formula; symmetry; system; theory; remark; result
Cd2Zn3S3Se2; Cm; neutral S vacancy (next to 1 Cd and 3 Zn), 30-atom cell, from the pure elements; HSE06; -; ΔE_f 3.38 eV
NaGaO2; No. 122; (1 1 0) face, 5.5 Å slab; HSE06; -; theoretical minimum direct energy gap 3.993 eV
Ga6AlAs7; No. 44; Ga_As^× (site 3 of 4), 28-atom cell, chemical potentials of the pure elements; r²SCAN+D3(BJ); doubtful: it includes the strain energy of another functional's geometry; ΔE_f 2.36 eV
SrZnBiSb; I4/mmm; (100) surface, 11.2 Å film; r2SCAN; doubtful: the cell's symmetry or starting geometry may have kept it from a lower structure; surface formation energy 0.61 J m-2
ScZn2; No. 189; W_Sc, 1 in every 9 substituted; HSE06; -; substitution energy 2.80 eV
Ga5AlAs2Sb4; No. 8; Ga_As^× (next to 4 Ga), 36-atom cell, chemical potentials of the pure elements; r²SCAN+D4; -; ΔE_f 1.62 eV
Hf2Ta5MoC6; No. 1; Vac_Ta^× (site 4 of 5), 28-atom cell, chemical potentials of the pure elements; PBEsol; -; ΔE_f 5.54 eV
SrCaPtLi; No. 8; -; HSE06; -; "DOS near E_F (about ±0.4 eV) 0.476 states/eV per atom; formation energy referenced to the R3m phases of Sr2PtLi and Ca2PtLi 0.916 meV atom⁻¹"
RbKPb2I6; No. 146; -; HSE06; -; "theoretical widest gap in the density of states around E_F 2.571 eV; theoretical highest occupied to lowest unoccupied eigenvalue gap 2.571 eV"
LaYRuPd; No. 216; (1 1 0) face, 9.9 Å slab; r²SCAN+SOC; -; theoretical band gap 0.00 eV
Al6PAs5; No. 8; (0 1 0) face, 12.0 Å slab; HSE06; -; theoretical band gap 1.68 eV
Nb4GaC2P; No. 187; (11-20) face, 8.0 Å slab; HSE06; doubtful: it includes the strain energy of another functional's geometry; surface formation energy 2.71 J m-2
TiCo2NiSi2; No. 11; (0 1 0) face, 7.3 Å slab; HSE06; -; DOS near E_F (about ±0.2 eV) 0.389 states/eV per atom
ErH3O3; P63/m; -; r2SCAN; not the ground state; net magnetic moment μ 0.43 μB per atom
BaTlAs; No. 156; (11-20) face, 11.5 Å slab; r2SCAN; -; E_vac − E_CBM 2.77 eV
SrMg2Zn2Ge2; R-3m; Ga substituting for Ge, 1 in 8; PBEsol; -; substitution energy -0.02 eV
Heusler VCo2Ga; -; Ir_Co, x_Ir = 12.5%; r2SCAN; -; "total spin magnetic moment of the cell 8 μB; largest on-site spin moment 1.297 μB"
HfNbN2; P-6m2; P substituting for N (next to 3 Hf and 3 Nb), 1 in 24; r2SCAN; -; DOS near E_F (about ±0.4 eV) 0.282 states/eV per atom
Sr4Te3; No. 12; -; PET-OMAD-S (machine-learned potential); -; average volume per atom 39.9 A^3/atom
YInSe3; No. 161; -; PBEsol; -; "lattice parameter along the a axis 7.043 Å; c-axis lattice parameter 18.71 Å; ρ 5.463 g cm⁻³; mean nearest-neighbor separation 2.708 Å; separation of the closest pair of atoms 2.683 Å"
Ga3Al2NP4; No. 8; (0 1 0) face, 3.7 Å slab; r2SCAN; -; E_vac − E_CBM 3.46 eV
BaMg4Ge3; P4/mmm; neutral Ge vacancy (5-fold site), 32-atom cell; HSE06; -; DOS near E_F (about ±0.4 eV) 0.114 states/eV per atom
VFe2Pt2; -; (001)-cut slab, ~8 Å thick ({110} of the parent tetragonal lattice), outermost Pt replaced by Ir; mBEEF; doubtful; "DOS near E_F (about ±0.2 eV) 0.805 states/eV per atom; spin polarization P close to the Fermi level -35.24 %; largest on-site spin moment 3.099 μB"
RuIr3; No. 187; Pd_Ir (next to 12 Ir), 1 in every 27 substituted; PBEsol; -; DOS near E_F (about ±0.4 eV) 1.018 states/eV per atom
MoPt2; Immm; (110) surface, 6.8 Å film; r2SCAN; -; E_vac − E_F 5.16 eV
tetragonal BaWO4; -; Hf_W, 1 in every 8 substituted; rVV10; doubtful: it includes the strain energy of another functional's geometry; substitution energy 2.30 eV
VPtB; No. 63; (1 0 0) face, 9.3 Å slab; HSE06; doubtful: it includes the strain energy of another functional's geometry; surface formation energy 2.99 J m-2
ordered In0.8Al0.2N; No. 119; (1 0 0) face, 6.9 Å slab; LDA; doubtful: the cells may differ in a second way, such as a distortion that only some of them made, so their differences needn't come from the stated change; IP 5.54 eV
KHO; No. 14; (0 1 0) face, 7.9 Å slab; r²SCAN+rVV10; -; E_vac − E_CBM 0.74 eV
Pt3Al; No. 221; Sn_Pt, 1 in every 24 substituted; optPBE-vdW; -; DOS near E_F (about ±0.4 eV) 0.447 states/eV per atom
Sc2Ga2GeO8; No. 12; Sc_Ga^×, supercell size: 26 atoms; GW (G₀W₀@HSE06); -; "theoretical widest gap in the density of states around E_F 5.873 eV; theoretical highest occupied to lowest unoccupied eigenvalue gap 5.873 eV"
SnGe6Se3Te4; No. 8; Vac_Se^× (site 1 of 3), supercell size: 42 atoms; HSE06; -; theoretical highest occupied to lowest unoccupied eigenvalue gap 0.000 eV